I4/mmm WSi2(110) on Fd-3m Si(111)
functional: r2SCAN+rVV10 with HSE06 band edges
remark: this method failed a lab check: a barrier's change between two metals on one substrate
electron Schottky barrier: 0.84 eV
hole Schottky barrier: 0.28 eV
experimental value: WSi2 on Si: Schottky barrier for electrons = 650 meV (n-type Si), Schottky barrier for holes = 0.43 eV (p-type Si)

Fdd2 PtF4(100) on Pnma LaFeO3(110)
functional: r2SCAN+rVV10 with HSE06 band edges
VBM of the film relative to the substrate: -0.49 eV
CBM of the film relative to the substrate: -0.85 eV

Rb2P3(001)/silver iodide (100) stack
functional: r2SCAN+rVV10
W_sep: 0.67 J m⁻²
minimum distance across the interface d_min: 2.41 Å
interface dipole (ID): -3.02 eV

crystalline Nb3TaN4 on top of amorphous hafnium oxide, with 4.5 O/nm² at the interface
functional: r2SCAN with HSE06 band edges
remark: a learned potential made the glass; doubtful
hole Schottky barrier: 3.299 eV

scandium dihydride/silicon(100) interface
functional: r2SCAN
interfacial energy: 0.82 J m⁻²

crystalline Mo3AlC4 on top of amorphous zirconia, with 7 O/nm² at the interface
functional: r2SCAN
remark: a learned potential made the glass
metal work function after separation from the dielectric: 5.398 eV

Zr3GeO8(103)/nickel monoaluminide (110) stack
functional: r2SCAN+rVV10
remark: this method missed its lab check
total (electronic + ionic) out-of-plane dielectric constant of the film: 22.3

crystalline Nb3Cr on top of amorphous zirconia
functional: r2SCAN with HSE06 band edges
remark: a learned potential made the glass; doubtful
hole Schottky barrier: 4.075 eV

zirconia(101) (tetragonal zirconia type)/ruthenium aluminide (110) interface
functional: r2SCAN+rVV10
vertical distance across the interface: 1.28 Å

Ba4As2O(101)/Sr3P2O8(0001) stack
functional: r2SCAN+rVV10
W_sep: 0.89 J m⁻²
minimum distance across the interface d_min: 2.74 Å

ruthenium aluminide (100)/lithium sulfide (111) stack
functional: r2SCAN+rVV10
remark: this method failed a lab check: work of separation
W_sep: 1.31 J m⁻²

vanadium dihydride (110)/LuPd(110) stack
functional: r2SCAN+rVV10
W_sep: 2.37 J m⁻²
minimum distance across the interface d_min: 2.18 Å
Φ(film) − Φ(substrate): 0.31 eV

LaIr2 on AlN(000-1)
functional: r2SCAN with HSE06 band edges
remark: this method failed its lab check
electron Schottky barrier: 2.58 eV
hole Schottky barrier: 3.03 eV

amorphous Sm0.8Zr0.2O1.16N0.29/4H-SiC heterojunction
functional: r2SCAN
remark: a learned potential made the glass
density of the dielectric: 6.596 g/cm3
high-frequency dielectric constant of the insulator: 4.564

tetragonal hafnium oxide (001)/lithium chloride (100) stack
functional: r2SCAN+rVV10
W_sep: 1.13 J m⁻²
minimum distance across the interface d_min: 1.89 Å
interface dipole (ID): 0.87 eV

cubic lanthanum aluminate (110)/OsAs2(010) stack
functional: r2SCAN+rVV10
W_sep: 1.41 J m⁻²
minimum distance across the interface d_min: 2.26 Å
interface dipole (ID): -0.74 eV

Mg3Ca on amorphous HfO2
functional: r2SCAN with HSE06 band edges
remark: a learned potential made the glass; doubtful
hole Schottky barrier: 4.601 eV

Pt(001) on Ga2O3(0001) (corundum structure)
functional: r2SCAN+rVV10 with HSE06 band edges
electron Schottky barrier: 2.14 eV
experimental value: Pt on Ga2O3 (β): Schottky barrier for electrons = 1.04 eV (single crystal, (-201) face, 298 K, Pt/Au contact on bulk substrate, ideality factor 1.28, current-voltage)

neodymium oxyselenide (0001)/indium monoselenide (0001) [P-6m2] stack
functional: r2SCAN+rVV10
W_sep: 0.45 J m⁻²
minimum distance across the interface d_min: 3.34 Å
interface dipole (ID): 0.20 eV

YIn/silicon(100) interface
functional: r2SCAN
interfacial energy: -0.01 J m⁻²

C49-TiSi2/6H-SiC(0001) interface
functional: r2SCAN with HSE06 band edges
remark: this method failed its lab check
electron Schottky barrier: 0.75 eV
hole Schottky barrier: 2.15 eV

Pbam PbZrO3(011) on Pmc21 ScAlN2(100) [wurtzite (11-20)]
functional: r2SCAN+rVV10 with HSE06 band edges
VBM of the film relative to the substrate: -0.86 eV
CBM of the film relative to the substrate: -1.54 eV

copper disulfide (110)/pentatantalum trisilicide (110) stack
functional: r2SCAN+rVV10
W_sep: 4.05 J m⁻²
minimum distance across the interface d_min: 2.27 Å
Φ(film) − Φ(substrate): 1.20 eV

Ta2Te3(20-1) contact on tetragonal hafnium oxide (100)
functional: r2SCAN+rVV10 with HSE06 band edges
remark: this method failed a lab check: a barrier's change between two metals on one substrate
electron Schottky barrier: 4.11 eV
hole Schottky barrier: 2.19 eV